Crystal, Symmetry, Case, measured, Method, Result
NaO2H, Cm, -, -, HSE06 hybrid DFT, total magnetic moment per atom 0.00 μB/atom
r-BN, No. 160, "gap: HSE06, wavelength: 589, thickness: 500", "BN (zincblende, F-43m): electronic permittivity 4.5", r2SCAN with independent particles and HSE06's gap, high-frequency dielectric constant ε∞ in the independent-particle approximation 3.59
CaZn2As2, P-3m1, -, -, "a calculation of effective masses (r2SCAN on HSE06's structure, without spin-orbit coupling)", ⟨mh*⟩ 0.35 m_e; electron DOS mass 0.38 m_e; lightest principal electron mass 0.13 m_e; maximum directional electron effective mass 3.65 m_e; vertical energy gap from the conduction band edge to the next band up 0.67 eV; density of states effective mass of holes mdh 0.65 m_e
orthorhombic KHg₂, No. 74, -, -, "phonons alone in r2SCAN, at 300 K", "electron λ_mfp (300 K, r2SCAN) 3.7 nm"